| crystal | case | functional | remark | I_IR per cell (E ⊥ surface) [km/mol] |
|---|---|---|---|---|
| a-SiO2 with 4.1 surface OH sites per nm² | band of the Si-O stretch of OH bonded to Si (mixed with the motion of the slab's own bonds; bend of OH bonded to Si; 5 modes per cell) at the reacting site before the step O-H* + HfCl4 → O-HfCl3* + HCl, 1.5 nm² cell | rev-vdW-DF2 | not checked against measurements; one small patch, and a learned potential made the glass | 220 |
| bare Ru(0001) | band of the symmetric C-H stretch of CH2 bonded to C and three Ru (one mode per cell) at the reacting site before the step ZnEt* → Zn* + Et* (earlier: ZnEt2 dissociates at its bond to Et), 1.0 nm² cell | r2SCAN+rVV10 | not checked against measurements | 2.1 |